Formula; System; Functional; Remark; Result
gaseous SnCl2(NMe2)2; name: dichlorobis(dimethylamido)tin; PBE0-D3(BJ)//ωB97X-D3(BJ); not checked against measurements; "IP_vert 8.20 eV; adiabatic ionisation potential (AIP) 7.67 eV; EA (adiabatic) 1.59 eV; anion VDE 2.73 eV"
gaseous IrF(CO)2; name: dicarbonylfluoroiridium; B2GP-PLYP-D3(BJ)//ωB97X-D3(BJ); not checked against measurements; "IP_vert 10.01 eV; adiabatic ionisation potential (AIP) 9.87 eV; electron affinity (vertical) 1.41 eV; EA (adiabatic) 1.95 eV; anion VDE 2.53 eV"
gaseous RuO2Br; name: bromodioxoruthenium; CCSD(T)//ωB97X-D3(BJ); not checked against measurements; "IP_vert 10.15 eV; electron affinity (vertical) 3.06 eV; EA (adiabatic) 3.35 eV; anion VDE 3.41 eV"
gaseous TeO2Cl2; name: dichlorodioxotellurium; r²SCAN-D4//ωB97X-D3(BJ); not checked against measurements; "IP_vert 11.36 eV; adiabatic ionisation potential (AIP) 10.96 eV; electron affinity (vertical) 2.28 eV; anion VDE 4.99 eV"
gaseous WCl5(OiPr); name: pentachloro(isopropoxo)tungsten; PBE0-D3(BJ)//ωB97X-D3(BJ); not checked against measurements; "IP_vert 10.19 eV; electron affinity (vertical) 3.35 eV; EA (adiabatic) 3.59 eV; anion VDE 3.77 eV"
gaseous TiF4(CO); name: carbonyltetrafluorotitanium; PBE0-D3(BJ)//ωB97X-D3(BJ); not checked against measurements; "IP_vert 13.69 eV; electron affinity (vertical) 0.64 eV; EA (adiabatic) 1.49 eV; anion VDE 2.44 eV"
gaseous CaO; name: calcium monoxide; ωB97M-V//ωB97X-D3(BJ); not checked against measurements; "IP_vert 6.74 eV; adiabatic ionisation potential (AIP) 6.52 eV; electron affinity (vertical) 0.73 eV; EA (adiabatic) 0.81 eV; anion VDE 0.84 eV"
gaseous allyl; name: allyl radical; PBE0-D3(BJ)//ωB97X-D3(BJ); not checked against measurements; "IP_vert 8.17 eV; electron affinity (vertical) 0.26 eV; anion VDE 0.39 eV"
gaseous Hf(NMe2)3(OiPr); name: tris(dimethylamido)(isopropoxo)hafnium; r²SCAN-D4//ωB97X-D3(BJ); not checked against measurements; "IP_vert 6.96 eV; adiabatic ionisation potential (AIP) 6.61 eV"
gaseous V(NEtMe); name: (ethylmethylamido)vanadium; ωB97M-V//ωB97X-D3(BJ); not checked against measurements; "IP_vert 6.04 eV; adiabatic ionization energy (rearranged cation) 5.76 eV; electron affinity (vertical) 0.54 eV; EA (adiabatic) 0.66 eV; anion VDE 0.68 eV"
gaseous SnMe(SiH3); name: methyl(silyl)tin; B2GP-PLYP-D3(BJ)//ωB97X-D3(BJ); not checked against measurements; "IP_vert 7.97 eV; adiabatic ionization energy (rearranged cation) 7.06 eV; electron affinity (vertical) 1.20 eV; EA (adiabatic) 1.32 eV; anion VDE 1.38 eV"
gaseous ZrCl3(OPh); name: trichloro(phenoxo)zirconium; B2GP-PLYP-D3(BJ)//ωB97X-D3(BJ); not checked against measurements; "IP_vert 9.01 eV; adiabatic ionisation potential (AIP) 8.58 eV; electron affinity (vertical) 0.44 eV; EA (adiabatic) 1.22 eV; anion VDE 2.07 eV"
gaseous InMeI2; name: diiodo(methyl)indium; B2GP-PLYP-D3(BJ)//ωB97X-D3(BJ); not checked against measurements; "IP_vert 9.18 eV; adiabatic ionisation potential (AIP) 8.74 eV; EA (adiabatic) 1.70 eV"
gaseous POI; name: iodooxophosphorus; B2GP-PLYP-D3(BJ)//ωB97X-D3(BJ); not checked against measurements; "IP_vert 10.03 eV; adiabatic ionisation potential (AIP) 9.59 eV; electron affinity (vertical) 1.36 eV; EA (adiabatic) 1.73 eV; anion VDE 1.88 eV"
gaseous C6F5; name: pentafluorophenyl radical; r²SCAN-D4//ωB97X-D3(BJ); not checked against measurements; "IP_vert 9.69 eV; electron affinity (vertical) 2.61 eV; anion VDE 3.31 eV"
gaseous SeMe(CF3); name: methyl(trifluoromethyl)selenium; CCSD(T)//ωB97X-D3(BJ); -; IP_vert 9.52 eV
gaseous SnMeBr3; name: tribromo(methyl)tin; r²SCAN-D4//ωB97X-D3(BJ); not checked against measurements; "IP_vert 9.89 eV; adiabatic ionisation potential (AIP) 9.65 eV; electron affinity (vertical) 0.72 eV; EA (adiabatic) 2.10 eV; anion VDE 3.06 eV"
gaseous Lu(OH); name: hydroxolutetium; ωB97M-V//ωB97X-D3(BJ); not checked against measurements; "IP_vert 6.80 eV; adiabatic ionisation potential (AIP) 6.77 eV"
gaseous BeCl; name: beryllium monochloride; CCSD(T)//ωB97X-D3(BJ); not checked against measurements; "IP_vert 8.77 eV; adiabatic ionisation potential (AIP) 8.67 eV; electron affinity (vertical) 1.14 eV; EA (adiabatic) 1.23 eV; anion VDE 1.38 eV"
gaseous TaS2; name: tantalum disulfide; CCSD(T)//ωB97X-D3(BJ); not checked against measurements; "IP_vert 8.17 eV; adiabatic ionisation potential (AIP) 8.18 eV; electron affinity (vertical) 2.37 eV; EA (adiabatic) 2.42 eV; anion VDE 2.58 eV"
gaseous PO2I; name: iododioxophosphorus; CCSD(T)//ωB97X-D3(BJ); not checked against measurements; "IP_vert 10.88 eV; adiabatic ionisation potential (AIP) 10.64 eV; electron affinity (vertical) 0.94 eV; EA (adiabatic) 2.33 eV; anion VDE 3.27 eV"
gaseous ZrMeF2; name: difluoro(methyl)zirconium; r²SCAN-D4//ωB97X-D3(BJ); not checked against measurements; "IP_vert 7.55 eV; adiabatic ionisation potential (AIP) 7.20 eV; electron affinity (vertical) 0.58 eV; EA (adiabatic) 0.64 eV; anion VDE 0.69 eV"
gaseous GeMe(OMe); name: methoxo(methyl)germanium; PBE0-D3(BJ)//ωB97X-D3(BJ); not checked against measurements; "IP_vert 8.48 eV; adiabatic ionisation potential (AIP) 8.13 eV; electron affinity (vertical) 0.23 eV; EA (adiabatic) 0.44 eV; anion VDE 0.57 eV"
gaseous ScCl3(OMe2); name: trichloro(dimethyl ether)scandium; B2GP-PLYP-D3(BJ)//ωB97X-D3(BJ); not checked against measurements; "IP_vert 10.91 eV; adiabatic ionisation potential (AIP) 9.94 eV; EA (adiabatic) 0.43 eV; anion VDE 1.21 eV"